Calculated properties

- Sn2CaO5 (space group #15): rigid-ion Morse (force field) (remark: without LO-TO splitting) top zone-centre optical mode 833 cm-1
- Zn2SiO4 phase II: GGA-PBEsol (remark: without LO-TO splitting) top zone-centre optical mode 909 cm-1
- RhCa2 (space group #62): HSE (remark: without LO-TO splitting) top zone-centre optical mode 225 cm-1
- rock-salt TaC (space group Fm-3m): WC (remark: without LO-TO splitting) top zone-centre optical mode 554 cm-1
- ZrAg2Cl6 (space group #148): PET-MAD-S 1.6+D3(BJ) (machine-learned potential) (remark: without LO-TO splitting) top zone-centre optical mode 320 cm-1
- V2La3O7 (space group #139): CHGNet 0.3.0 (machine-learned potential) (remark: not the ground state; without LO-TO splitting) top zone-centre optical mode 580 cm-1
- Pd8Mn (space group I4/mmm): GGA-PBEsol (remark: without LO-TO splitting) top zone-centre optical mode 211 cm-1
- AlLiC4N4 (space group #215): HSE (remark: without LO-TO splitting) top zone-centre optical mode 2365 cm-1
- TlLu3C (space group #221): GGA-PBEsol (remark: without LO-TO splitting) top zone-centre optical mode 387 cm-1
- Fr3HCl2 (space group P-3m1): PET-MAD-S 1.6+D3(BJ) (machine-learned potential) (remark: without LO-TO splitting) top zone-centre optical mode 469 cm-1
- Cs2Ba2STe2 (space group C2/m): MACE-MPA-0+D3(BJ) (machine-learned potential) (remark: without LO-TO splitting) top zone-centre optical mode 225 cm-1
- CaSF (space group #12): AM05 (remark: without LO-TO splitting) top zone-centre optical mode 527 cm-1
- TeAsCl (space group #156): rev-vdW-DF2 (remark: without LO-TO splitting) top zone-centre optical mode 239 cm-1
- AgCo (space group #11): r²SCAN (remark: without LO-TO splitting) top zone-centre optical mode 246 cm-1
- ZnAs2F12 (space group #2): rev-vdW-DF2 (remark: without LO-TO splitting) top zone-centre optical mode 726 cm-1
- Ag2AlInSTe3 (space group P1): MACE-MPA-0 (machine-learned potential) (remark: without LO-TO splitting) top zone-centre optical mode 361 cm-1